Calculated properties

rev-vdW-DF2 gives an ordered monolayer of the phosphonic acid C8H19O3P (R-PO(OH)2 → RPO3H* + H*, R = octyl, H* on a surface anion) on bare anatase TiO2(101) (5.17 molecules per nm², 2 per cell) (remark: this kind of calculation missed its lab check; such changes were mostly too negative; protons moved, so the layer isn't quite the equation's product) a work function change upon coating (vacuum level shift, no band bending) of -1.45 eV.
r2SCAN+rVV10 on rescaled rev-vdW-DF2 geometries predicts that Pt substituting for one Si atom in the outermost atomic layer of Si-terminated TaSi2(10-12) (remark: the same calculation in rev-vdW-DF2 missed its lab check on pure metals) has a Pt_Si defect formation energy with chemical potentials from solid Pt and solid Si of 0.91 eV and a seg. energy (ref. like site at depth 4.2 Å, negative favors this site) of -0.12 eV.
a collision-limit estimate on ωB97M-V//PBE0-D3(BJ) gives the gas-phase reaction ZnMe(tBu) → ZnMe + tBu (remark: not checked against measurements) a log10 of the upper-bound first-order rate constant (s⁻¹) in the high-pressure limit at 200 °C of -8.2, a log10 of the upper-bound first-order rate constant (s⁻¹) in the high-pressure limit at 300 °C of -3.4 and a log10 of the upper-bound first-order rate constant (s⁻¹) in the high-pressure limit at 400 °C of 0.0.
r2SCAN+SOC + Boltzmann transport with a constant mean free path gives HfAs2 (space group Pnma) (r2SCAN structure, axes b < a < c) (remark: not checked against measurements) a transverse Lorentz-force magnetoresistance Δρ/ρ (mean over three axes, B × MFP = 100 T nm) of 3.4 %, a transverse Lorentz-force magnetoresistance Δρ/ρ (mean over three axes, B × MFP = 1000 T nm) of 110 %, a longitudinal orbital MR ratio [ρ(B) − ρ(0)]/ρ(0) at Bℓ = 100 T nm, three-axis mean of 1.2 % and a longitudinal orbital MR ratio [ρ(B) − ρ(0)]/ρ(0) at Bℓ = 1000 T nm, three-axis mean of 15 %.
r2SCAN ΔSCF gives a Ga atom (neighbours O at 1.83, 1.86, 1.86 and 1.93 Å; nearest metal In at 2.99 Å) in amorphous InGaZnO4 of low density (4.75 g/cm³) (defect-free, quenched sample 3) (remark: not checked against measurements; a learned potential made the glass) a ΔBE(Ga 2p) relative to the Ga mean in the defect-free film of -0.05 eV.
RPBE//rev-vdW-DF2 predicts that I atom transfer from adsorbed SiFI2 to the Si-terminated NiSi2(111) surface, leaving SiFI* has an energy barrier for the surface reaction from the adsorbed initial state of 0.74 eV.
B3LYP-D4/C-PCM predicts that the GeF3–SiH3 molecule in water (before any attack on the bond shown by the dash) has a germanium–silicon separation along the bond to the leaving group of 2.409 angstrom.
r2SCAN+rVV10 gives an unsupported (101) slab of rutile GeO2 (space group P42/mnm) containing 6 cation layers (2×1 cell, with 2 HCl taken up on each face per 46 Å² cell) (remark: not checked against measurements) an out-of-plane distance between metal-ion layers 1 and 2, numbered from each free surface and averaged over the two of 2.386 angstrom, an out-of-plane distance between metal-ion layers 2 and 3, numbered from each free surface and averaged over the two of 2.416 angstrom and an out-of-plane distance between metal-ion layers 3 and 4, numbered from each free surface and averaged over the two of 2.405 angstrom.
harmonic transition-state theory on rev-vdW-DF2 gives the dissociation of IrO(hfac)* into IrO* and hfac* on Ir(211) (hfac: hexafluoroacetylacetonate) (remark: this method missed its lab check on barriers; the saddle is mainly another motion than the bond's breaking) a log10 of the forward rate coefficient in s⁻¹ at 200 °C of 7.1, a log10 of the forward rate coefficient in s⁻¹ at 300 °C of 8.1, a log10 of the forward rate coefficient in s⁻¹ at 400 °C of 8.9 and a log10 of the site-normalized backward rate constant in s⁻¹ at unit coverages, 300 °C of 1.8.
rev-vdW-DF2 gives AlF2(ads) → AlF(ads) + F(ads) on the Rh(111) surface (remark: this method missed its lab check) an energy barrier for the surface reaction from the adsorbed initial state of 1.21 eV.
scalar-relativistic r2SCAN predicts that a pair of neutral P and Lu atoms in vacuum (lowest electronic state found, classical scattering by the repulsive part of the potential, Lu striking P at rest, by laboratory energy) (remark: not checked against measurements) has a Sn(E = 665 eV) of 669 eV Å², a Sn(E = 1995 eV) of 1240 eV Å², a Sn(E = 6649 eV) of 2140 eV Å² and a Sn(E = 19947 eV) of 3290 eV Å².
r2SCAN+rVV10+SOC gives S-site Pd in free-standing 2H-WS2 single layer (remark: such values missed their lab check) an ε(0/-) − Ev of 1.89 eV, an Ec − ε(0/-) of -0.17 eV and an ε(0/-1) vs. vacuum of -3.84 eV.
LAK on r2SCAN geometries predicts that an O atom (bonded to 2 In and 1 Ga; 3.00 Å from the defect) at an O vacancy holding one H (charge -1; as H on metal; the missing O was bonded to 2 In and 2 Ga; nearest metals Ga at 1.8 Å, Ga at 2.2 Å, In at 2.3 Å, In at 2.3 Å and Ga at 3.4 Å) in non-crystalline In–Ga–Zn oxide with [In]:[Ga]:[Zn] = 4:1:1 (remark: such values missed their lab check; a learned potential made the glass; the structure isn't a minimum in HSE06; it may ionize in a larger cell; metals trap two of the electrons, and in HSE06 such forms are almost never as stable as charge +1) has a C_Q(¹⁷O) of 3.74 MHz.
RPBE ΔSCF on r2SCAN+rVV10 geometries predicts that a C atom (bonded to H, C and S, and to W of the surface; one of 2 alike) of intact adsorbed thiophene on pristine W(110) (coverage 0.88 per nm²) (remark: not checked against measurements; at best metastable, as a reacted form is lower) has a core-level C 1s binding-energy shift (relative to C bonded to H, C and S in gaseous thiophene, after adding the adsorbate-free surface's work function) of -1.81 eV.
optB86b-vdW on r2SCAN geometries predicts that vacancy-assisted copper migration in HfC (space group Fm-3m, No. 225) (on Hf's site, paired with a vacancy of Hf, rich limits set by the pure elements or spontaneous vacancies, ignoring other compounds) (remark: the same calculation in r2SCAN missed its lab check; a lower path may be missing; diffusion in real samples may be far faster) has a diffusion activation energy at the equilibrium vacancy concentration under Hf-rich conditions of 10.47 eV and a diffusion activation energy at the equilibrium vacancy concentration under C-rich conditions of 9.05 eV.
r2SCAN+rVV10 gives W_6 on monolayer h-BN (lowest flat-lying form) a shortest intracluster W–W distance of 2.27 angstrom, a distance to the nearest surface N atom of 2.18 angstrom, a Q_Bader of the cluster of 1.19 e, a cluster net spin magnetic moment from Hirshfeld analysis of 1.7 μ_B and a metal–support adhesion energy of the whole cluster, with the free cluster held in its adsorbed shape (positive if bound) of 3.08 eV.